crystal, space group, theory, remark, transition-state energy for splitting H2 in RPBE [eV]
Ca2Ni12As7(10-10) surface, "P-6, No. 174", RPBE, "on the NiAs side of (10−10), next to Ni", 0.32